First-principles data

CsNaBr2 (space group P4/nmm) by r2SCAN+SOC → hole-band spin splitting 0.00 meV, VB spin-splitting coefficient α 0.00 eV Å, energy separation of the spin-split conduction bands 0.00 meV, spin-splitting parameter α of the conduction band 0.00 eV Å
struvite-type TlMgPO₄·6H₂O by r2SCAN+SOC → hole-band spin splitting 2 meV, energy separation of the spin-split conduction bands 0.00 meV
Ba₄SnS₅ (space group I4) by r2SCAN+SOC → hole-band spin splitting 0.00 meV, energy separation of the spin-split conduction bands 0.00 meV
C₁₈H₁₂O₁₄Y₂ (space group P1̄) by r2SCAN+SOC → hole-band spin splitting 0.00 meV, VB spin-splitting coefficient α 0.00 eV Å, energy separation of the spin-split conduction bands 0.00 meV, spin-splitting parameter α of the conduction band 0.00 eV Å